1. NiP2F12 [P-1]: r2SCAN+U+rVV10 exfoliation energy 14.9 meV/Å², exfoliation energy 21 meV/atom, layer ionisation energy 10.72 eV, layer electron affinity 5.59 eV
2. AlGaCu2Te4 [I-4], (110) surface plane, outermost layer CuGaTe2, subsurface CuAlTe2, from the bulk band edges: HSE06 ionization potential 5.23 eV
3. Ni2BaS4 [P21/m], (100) surface plane, outermost layer S, subsurface S and 2 Ni, from the bulk band edges: HSE06 electron affinity 4.16 eV
4. hexagonal BN, Zn_i migration, doubly positive: r²SCAN (remark: this method missed its lab check) migration barrier (within the (0 0 1) plane) 0.31 eV
5. YSc3Se6 [P21/m], Sc vacancy, site 2e at 0.17 0.25 0.6: HSE06 transition level above valence band (-1/-3) 0.36 eV, transition level below conduction band (-1/-3) 0.81 eV
6. RuHfGe [P-62m], (10-10) surface plane, outermost layer Hf, subsurface Ge: r²SCAN tensile surface stress averaged over directions 4.0 N/m
7. Mn2TiO4 [P4322]: r2SCAN+U formation energy -2.59 eV/atom [experimental value: formation enthalpy -1750 kJ/mol (tetragonal, 298 K)]
8. C [Fd-3m], I on C's site: r2SCAN with HSE06 band edges unpaired electrons (charge +3) 0.00, unpaired electrons (charge +2) 1, unpaired electrons (charge +1) 0.00, unpaired electrons (charge 0) 1
9. LiNdTi2O6 [Pmc21], (100) surface, ending in half a plane of LiO over O, from the bulk band edges: HSE06 (remark: 4f levels left out) ionization potential 8.31 eV
10. LiNbO2 [R3m], (01-111) surface, ending in O over Li, from the bulk band edges: HSE06 electron affinity 1.19 eV
11. SmRhSi3 [I4mm], (001) surface, ending in Sm over Si: r²SCAN work function 2.77 eV
12. GaInAg2Se4 [I-4], Ag_In, in the growth limit that most favours this defect: r2SCAN+rVV10 with HSE06 band edges (remark: further charges may be stable) formation energy with Fermi level in mid gap 0.96 eV
13. Ti3Te4 [C2/m]: r2SCAN+rVV10 formation energy -0.88 eV/atom
14. InNi4Zr [F-43m], (110) surface plane, outermost layer a half layer of Ni, subsurface ZrNi2In: r²SCAN work function 4.27 eV
15. C28H20Br2HgN8O2 [P-1], Br vacancy: r2SCAN+rVV10 with HSE06 band edges (remark: further charges may be stable) zero phonon line (electron capture at charge 0) 1.34 eV, relaxation energy (electron capture at charge 0) 0.96 eV, mean phonon energy (electron capture at charge 0) 25 meV, classical barrier to nonradiative capture (electron capture at charge 0) 0.04 eV
16. C4H14Br4N2Pb [P-1], (-111) surface, ending in Br over HBr: r2SCAN+rVV10 tensile surface stress averaged over directions 0.2 N/m
17. normal spinel TiMg2O4, (110) surface plane, outermost layer a half layer of MgO2, subsurface MgTiO2: r²SCAN outer atoms move out from slab middle (Mg) -0.23 Å
18. monoclinic SiAs, Se_As, Wyckoff 4i, x = 0.04, y = 0, z = 0.32, growth conditions giving the defect its lowest formation energy: r2SCAN+rVV10 with HSE06 band edges formation energy with Fermi level in mid gap 0.92 eV
19. CdHgSe2 [Pmn21], (100) surface plane, outermost layer CdHgSe2, subsurface CdHgSe2: r2SCAN+rVV10 outer atoms move out from slab middle (Hg) -0.49 Å, outer atoms move out from slab middle (Cd) -0.57 Å, outer atoms move out from slab middle (Se) 0.18 Å
20. anti-CdI2-type Ta2C, dilute Hf_Ta: r²SCAN heat of solution at saturation 0.09 eV, change of volume 2.9 Å³ per solute atom
21. α-quartz-type BAsO4, As_B: r2SCAN with HSE06 band edges (remark: further charges may be stable) transition level above valence band (+2/0) 2.89 eV, transition level below conduction band (+2/0) 3.68 eV
22. Ir3Mg2Sb [P-3m1], V_Mg×, Mg-rich limit: r²SCAN formation energy 1.87 eV
23. α-PbO [P4/nmm], (103) surface, ending in Pb over O, from the bulk band edges: r2SCAN+rVV10 electron affinity 3.22 eV
24. Cs4Mg3H10 [Cmce], Fe on Mg's site, site 4a at 0 0 0: HSE06 transition level above valence band (+1/0) 2.30 eV, transition level below conduction band (+1/0) 1.97 eV, transition level above valence band (0/-1) 3.91 eV, transition level below conduction band (0/-1) 0.36 eV